Computed values

[r2SCAN] W (Im-3m), dissolved Na (remark: this method missed its lab check on differences between solutes): equilibrium vacancy-mechanism diffusion activation energy Q, measured from its lowest-energy site = 5.15 eV